Q: What does DFT-r2SCAN give for the neutral Fe vacancy in orthorhombic Pt₂FeV (space group Pmmn, #59)?
A: The change of the net moment by a vacancy is -2.28 μB.

Task: estimate the DFT-HSE06 result for triclinic GaCuGdGe₂₄Si₃₂P₅ (space group P1, #1).
Answer: calculated band gap 0.62 eV

Q: What does vdW-DF-cx give for rhombohedral Ga₂SrBr₆ (space group R3, #146)?
A: The volume is 34.5 Å³ per atom.

Q: What does DFT-HSE06 give for tetragonal WSrO₄ (space group I4₁/amd, #141)?
A: The calculated band gap is 6.15 eV.

Q: What does DFT-r2SCAN give for monoclinic Nb₆SrO₁₆ (space group Cm, #8)?
A: The volume is 13.0 Å³ per atom.

Q: What does DFT-r2SCAN give for the (11-21) surface plane of trigonal Hf₁₀Ge₇ (space group P-31m, #162)?
A: The surface energy is 1.92 J/m².

Q: What does DFT-r2SCAN give for tetragonal AlWB (space group I4₁/amd, #141)?
A: The volume is 11.5 Å³ per atom.

Task: estimate the DFT-r2SCAN result for Li2Mg2Hf3N6 (space group C2/m).
Answer: bulk modulus 158 GPa

Q: What does DFT-HSE06 give for Mg2ZnBeTe4 (space group Pmn21)?
A: The calculated band gap is 2.82 eV.

Task: estimate the DFT-HSE06 result for orthorhombic PtZn₄O₆ (space group Immm, #71).
Answer: calculated band gap 2.77 eV

Q: What does r2SCAN+U+rVV10 give for monoclinic CuH₂S₂O₈ (space group P2₁/c, #14)?
A: The energy of formation is -1.27 eV per atom.

Q: What does DFT-HSE06 give for orthorhombic Na₂GeSiS₄ (space group Pmn2₁, #31)?
A: The calculated band gap is 2.98 eV.

Task: estimate the DFT-HSE06 result for monoclinic VAcO₄ (space group P2₁/c, #14).
Answer: calculated least direct gap 5.38 eV and calculated band gap with spin-orbit coupling 5.28 eV

Q: What does RPBE give for the (0001) surface plane of trigonal Rh₁₉Ru₈Ta (space group P3m1, #156)?
A: The adsorption energy of N by RPBE is -0.13 eV, the adsorption energy of O by RPBE is 0.53 eV and the adsorption energy of N less that of O by RPBE is -0.65 eV.

Q: What does DFT-r2SCAN give for the (02-21) surface plane of trigonal CaGe₄O₉ (space group P321, #150)?
A: The surface energy is 1.09 J/m².

Task: estimate the DFT-HSE06 result for cubic BAs (space group F-43m).
Answer: calculated band gap 1.82 eV
Experimentally, it has a band gap of 1.8 eV (approximate value).

Task: estimate the r2SCAN+rVV10 result for CoNb2S6 (space group P-3m1).
Answer: density 4.50 g/cm³, energy above competing phases 73 meV/atom, cohesive energy 5.03 eV/atom and states at Fermi level 0.62 per eV per atom

Task: estimate the r2SCAN+rVV10 result for SrLaInSeS3 (space group Pnma).
Answer: density 4.93 g/cm³, energy above competing phases 17 meV/atom and cohesive energy 4.84 eV/atom

Task: estimate the DFT-r2SCAN result for tetragonal AlLaSi (space group I4₁md, #109).
Answer: volume 22.9 Å³ per atom

Task: estimate the DFT-r2SCAN result for rhombohedral Sr₂NF (space group R-3m, #166).
Answer: shear modulus 38 GPa and Young's modulus 94 GPa

Q: What does r2SCAN+rVV10 give for the (111) surface plane of cubic InTlCl₂ (space group Fm-3m, #225)?
A: The surface energy is 0.28 J/m².

Task: estimate the DFT-r2SCAN result for the (100) surface plane of FeSi-type RuSi (space group P2₁3, #198).
Answer: work function 4.61 eV

Q: What does r2SCAN+rVV10 give for monoclinic Ga₂LiCsTe₂Se₂ (space group P2₁/m, #11)?
A: The net moment is 0.00 μB per atom.

Q: What does DFT-r2SCAN give for trigonal BeMg₂AsCl₃ (space group P-3m1, #164)?
A: The calculated band gap is 1.70 eV.